Computed values

1. Ir$_3$O$_5$ (P2$_1$/c, #14): r2SCAN meta-GGA E$_{form}$ -0.80 eV per atom